Calculated properties

| formula | symmetry | system | theory | remark | result |
|---|---|---|---|---|---|
| hexagonal lanthana | - | Al_i, growth conditions chosen to minimise the dopant's formation energy, Al chemical potential -0.43 eV referenced to the element | r²SCAN with HSE06 band edges | a lower state may be missing; not checked against measurements | formation energy with Fermi level at valence band top (charge 0) 4.96 eV; formation energy with Fermi level at valence band top (charge -1) 9.78 eV |
| rhombohedral Sb2Te3 | R-3m | Bi on Te's site, on the 6c site with 3 Sb neighbours at a mean 3.00 Å | HSE06 | - | distance from the Bi atom to its nearest neighbour, Sb (charge -1) 2.99 Å; displacement of the Bi atom from the lattice site (charge -1) 0.35 Å |
| magnesia | - | Al_Mg–N_O complex, global-minimum configuration found for each charge state | HSE06 | the pair may not be bound; the supercell may bias an open shell's anisotropy; not checked against measurements | lowest principal value of the elastic dipole (positive if it expands the crystal) (charge +2, Fermi level at the valence band top) 1.8 eV; middle principal value of the elastic dipole (positive if it expands the crystal) (charge +2, Fermi level at the valence band top) 3.4 eV; highest principal value of the elastic dipole (positive if it expands the crystal) (charge +2, Fermi level at the valence band top) 3.4 eV |
| bare Rh(111) substrate | - | ordered monolayer of the carboxylic acid C5H10O2 (R-COOH → RCOO* + ½ H2, R = butyl), 4.6 × 10¹⁴ molecules/cm², 2 per cell | r²SCAN+rVV10 on rev-vdW-DF2 geometries | not checked against measurements | reaction energy per molecule (from the uncoated surface and the gas, negative if favourable) -1.33 eV; work function of the uncoated surface 5.25 eV |